Calculated properties

- B2 CoFe, As_Fe center, 1 of 16 replaced: r²SCAN density of states within about 0.4 eV of the Fermi level 0.437 states/eV per atom, spin polarisation near the Fermi level -39.99 %, net spin moment of the cell 74.01 μB, largest spin moment on one atom 3.116 μB
- monoclinic HfNb11 [C2/m], v_Nb[0] center (site 5 of 5), calculated in a cell of 36 atoms: GGA-PBEsol density of states within about 0.4 eV of the Fermi level 1.365 states/eV per atom